Simulation summary

Task: estimate the vdW-DF2 result for a phosphorus-for-nitrogen substitution (P_N) in hexagonal K3N [P63/mcm, No. 193] (1 in 6).
Answer: substitution energy -1.86 eV

Q: What does DFT-PBEsol give for Y substituting for Ca in CaPd2Ga3 [P6/mmm] (1 in 6)?
A: The substitution energy is -0.65 eV.